* Y2AgP2O in #12: MACE-MPA-0 (machine-learned potential) formation energy -1.7 eV atom⁻¹
* SnTe in Cmc21: r2SCAN+rVV10 theoretical Eg 0.4 eV; vs experimental value: SnTe (phase not stated): band gap 0.3 eV (4 K, approximate)
* CrAg3Te4 in P-43m: DFT-LDA formation energy 0.1 eV atom⁻¹
* ZrNi5 in #65, +1.6% [010] uniaxial strain: PET-OMAD-S (machine-learned potential) average volume per atom 12 Å³ per atom
* KLaO2 in #194: DFT (PBEsol) incompressibility 71 GPa
* Ta2NbGa2 in #127: PET-OMAD-S (machine-learned potential) average volume per atom 16 Å³ per atom
* AuGaSe2 in #12: DFT (PBEsol) average volume per atom 23 Å³ per atom
* NbCdCl4 in C2/m: HSE06+D3(BJ) theoretical Eg 0.0 eV
* Ti2ZrNi in #123: HSE06 hybrid DFT (remark: without LO-TO splitting) highest-frequency Γ mode without LO–TO splitting 257 cm^-1
* 3R-moly disulfide in #160, strained +2.4% in shear between [1-100] and [0001]: r2SCAN+D3(BJ) lowest optical-branch frequency at the BZ center (negative for an imaginary mode) 288.3 cm^-1
* calcium metaplumbate in #12: DFT (PBEsol) lowest optical-branch frequency at the BZ center (negative for an imaginary mode) 78.03 cm^-1
* Sr2AgMg in #38: MS-PBEl average volume per atom 37 Å³ per atom
* NiAl2 in #225: HISS density of electronic states g(E) within roughly 0.4 eV on either side of the Fermi level 0.355 states/eV per atom, maximum zone-centre vibrational frequency of the computational cell 332.8 cm^-1
* Cu4Hg2SiGeS8 in Pm: HSE06 hybrid DFT lowest optical-branch frequency at the BZ center (negative for an imaginary mode) 36.06 cm^-1
* Cd4SnSiO8 in P2/m: DFT (PBEsol) formation energy -1.5 eV atom⁻¹
* LuAg2GaS4 in #82: HSE12s incompressibility 57 GPa
* Sn2S3Te in #156: BEEF-vdW density of electronic states g(E) within roughly 0.2 eV on either side of the Fermi level 0.295 states/eV per atom
* Ag2Bi2SeSF4 in Amm2: DFT-LDA (remark: doubtful: it relaxed to a cell whose proportions differ from the given one's by over 8%) direction-averaged hole mass mh (harmonic mean) 1.412 mₑ
* In5GaP4Sb2 in #21: MACE-MPA-0 (machine-learned potential) (remark: without LO-TO splitting) highest-frequency Γ mode without LO–TO splitting 306 cm^-1
* YGe2 in #191, lattice fixed to that of YSi2: MS2 density of electronic states g(E) within roughly 0.2 eV on either side of the Fermi level 0.539 states/eV per atom, average vF 7.338 10⁵ m/s
* Rb2Li2GeO4 in #12, lattice fixed to that of Rb2Li2PbO4: r2SCAN meta-GGA lowest optical-branch frequency at the BZ center (negative for an imaginary mode) -246.0 cm^-1, mean high-frequency relative permittivity 3.366, zero-frequency electronic refractive index (directional average) 1.835
* Sn2SSe3 in #5: DFT (PBEsol) polycrystalline shear wave velocity 1.269 km/s, θD from elastic constants 135.7 K
* Hf3CO2 in Immm: HSE06 hybrid DFT (remark: without LO-TO splitting) highest-frequency Γ mode without LO–TO splitting 725 cm^-1
* KSrBiBr6 in #149: PET-OMAD-S (machine-learned potential) G_Hill 3.36 GPa, VRH Young's modulus 9.16 GPa, elastic modulus C11 20.38 GPa, elastic modulus C12 13.86 GPa, elastic modulus C13 7.65 GPa, elastic modulus C33 10.61 GPa
* B2NP in #26: RPA@r2SCAN formation energy -0.4 eV atom⁻¹
* In2Al2SbAs3 in #115, +0.75% [001] uniaxial strain: HSE06 hybrid DFT (remark: without LO-TO splitting) highest-frequency Γ mode without LO–TO splitting 358 cm^-1
* AgZn5 in P-62m: r2SCAN meta-GGA electrical resistivity at 300 K 6 uOhm cm
* NbTaCo in #74: r2SCAN meta-GGA crystallographic density Dx 11.81 g cm⁻³, mean nearest-neighbour distance 2.639 angstrom, a 5.115 angstrom, unit cell dimension b 5.313 angstrom, c-axis lattice parameter 6.889 angstrom, mean Co-site bond distance (CN = 6) 2.534 angstrom
* LiLa2AuO2Te2 in P-4m2, +1.5% biaxial strain in the (001) plane: r2SCAN+D3(BJ) (remark: without LO-TO splitting) highest-frequency Γ mode without LO–TO splitting 402 cm^-1
* Ta3In in #223, at 6 gigapascals: HSEsol+SOC (remark: without LO-TO splitting) highest-frequency Γ mode without LO–TO splitting 227 cm^-1
* MgLuZn in #189: SevenNet-l3i5 (machine-learned potential) formation energy -0.2 eV atom⁻¹
* MnPt5 in #65, +2% biaxial (010) strain at constant perpendicular cell length: HISS theoretical Eg 0.0 eV